* α-quartz silicon(IV) oxide, substitutional Al impurity at the Si site paired with a substitutional Ge impurity at the Si site (Al_Si–Ge_Si), total magnetic moment 1 μB for q = 0 and 0 μB for q = -1: DD-r²SCAN (remark: from an extrapolated curve; such barriers missed their lab check, and real ones can be far lower) classical barrier to hole trapping by the defect in charge state -1, from configuration-coordinate curves 0.70 eV
* GaN(0001) with 75% of the surface Ga atoms terminated by OH and 25% by H2O, after replacement of 8.6 OH/nm² with Br, removal of one surface atom as GaBr3(g), cell area 1.05 nm²: rev-vdW-DF2//r²SCAN+rVV10 (remark: not checked against measurements; a rebuilt layer, which a real surface needn't reach; an upper bound; the polar slab has an unscreened field; the starting surface has a lower form) energy cost of removal at the easiest site found, with any ligands abstracted from the surface 2.77 eV
* reaction cyclo[CH(Si)CHCHCHCH]* → (Cp)* + Si* on Ni/Si-terminated NiSi(010) (axes b < a < c): optB88-vdW//rev-vdW-DF2 (remark: the same calculation in rev-vdW-DF2 missed its lab check) energy barrier for the surface reaction from the adsorbed initial state 0.46 eV
* amorphous HfO2 with 6.7 F atoms/nm², surface Hf atom (bonded to 3 O and 3 F, and to Cl of the adsorbate; 2.7 Å below the adsorbate-free surface's top heavy atom) beside reacted Si2Cl6 (split into Cl5FSi2 (with F from the slab, on Hf) and Cl (on Hf)), surface coverage 0.84 nm⁻²: HSE06 ΔSCF on r²SCAN+rVV10 geometries (remark: its lab check passed, but had no case like this; one small patch, and a learned potential made the glass; the surface is metastable, as it has a lower form; other products may be lower; less sure for a transition metal in a compound) ΔBE(Hf 4f7/2) vs. the substrate peak 0.91 eV